DFT results

film of cubic RuAl (110) on cubic LaRu2 (110)
functional: r2SCAN+rVV10
ideal work of separation: 4.10 J/m^2
smallest cross-interface atomic separation: 2.39 Å
contact potential: 1.01 eV

GaAs (110)–RhSn interface
functional: r2SCAN with HSE06 band edges
remark: this method failed its lab check
Schottky barrier height for electrons: 0.70 eV
Schottky barrier height for holes: 0.52 eV

crystalline HfTiN2/HfO2 interface, interfacial oxygen 4.5 nm⁻²
functional: r²SCAN
remark: a learned potential made the glass; this method failed its lab check
metal gate effective work function: 4.325 eV

Ge(001)/TiGe2(010) heterointerface with S atoms occupying Ge sites, 1.24×10¹⁴ per cm²
functional: r²SCAN
remark: the contact is strongly strained; the reference site may not be converged; an idealized interface; this method failed its lab check
ΔE_seg (bulk Ge → interface): -3.19 eV
energy to transfer the dopant from the TiGe2 interior to the interface: -1.16 eV
partition energy in TiGe2 relative to Ge: -2.03 eV

Pnma Ni2Si(101) on P63/mmc Mg3BN3(10-12)
functional: r2SCAN+rVV10 with HSE06 band edges
remark: this method failed a lab check: a barrier's change between two metals on one substrate
Schottky barrier height for electrons: 0.53 eV
Schottky barrier height for holes: 2.05 eV

Al in place of Si at the interface of Pt2Si(001) on Si(001), 1.69×10¹⁴ per cm²
functional: r²SCAN
remark: the contact is strongly strained; an idealized interface; this method failed its lab check
site energy when replacing silicon in the interior of Pt2Si, with the main interface site taken as zero: -0.04 eV

AlAs0.75P0.25/In0.375Al0.625P on AlAs0.75P0.25(001)
functional: HSE06+SOC
conduction band step from AlAs0.75P0.25 to In0.375Al0.625P: 0.027 eV
valence band step from In0.375Al0.625P to AlAs0.75P0.25: 0.165 eV
calculated bandgap of AlAs0.75P0.25: 1.999 eV
calculated bandgap of In0.375Al0.625P: 2.191 eV

Pm-3m Ba3SnO(110) on F-43m CdSe(110)
functional: r2SCAN+rVV10 with HSE06 band edges
remark: this method failed a lab check: a barrier's change between two metals on one substrate
Schottky barrier height for electrons: 0.15 eV
Schottky barrier height for holes: 1.24 eV

film of chalcopyrite CaGeN2 (001) on cubic Cu3VS4 (100)
functional: r2SCAN+rVV10
smallest cross-interface atomic separation: 1.84 Å

film of monoclinic ScAl3N4 (010) [wurtzite (11-20)] on cubic GaP (110)
functional: r2SCAN+rVV10
ideal work of separation: 1.26 J/m^2
smallest cross-interface atomic separation: 1.75 Å
dipole-induced potential shift at the interface: -1.39 eV

4H-SiC (0001)–Nb3Pb interface
functional: r²SCAN
interfacial energy γ: 1.48 J/m^2

film of cubic K2SiF6 (110) on mullite-type Bi2Al4O9 (010)
functional: r2SCAN+rVV10
ideal work of separation: 0.43 J/m^2
smallest cross-interface atomic separation: 2.55 Å
dipole-induced potential shift at the interface: 0.12 eV

tetragonal InGaAs2 (100) [zincblende (110)]/tetragonal InGaP2 (112) [zincblende (110)] stack, lattice match 4
functional: r2SCAN+rVV10
remark: not checked against measurements
valence band step from InGaP2 to InGaAs2: 0.47 eV
conduction band step from InGaP2 to InGaAs2: -0.68 eV

film of C15 NdPt2 (111) on monoclinic Ta2O5 (100)
functional: r2SCAN+rVV10
remark: this method failed a lab check: work of separation
ideal work of separation: 2.32 J/m^2

film of cubic MgAl2O4 (110) on cubic FeCo (110)
functional: r2SCAN+rVV10
remark: an idealized interface; this method failed its lab check
ion-relaxed inverse interfacial capacitance Ci⁻¹: -0.2 m²/F
additional equivalent oxide thickness (EOT) including ionic relaxation: -0.1 Å

film of orthorhombic IrSi (101) on cubic GaSb (110)
functional: r2SCAN+rVV10
remark: this method failed a lab check: work of separation
ideal work of separation: 1.58 J/m^2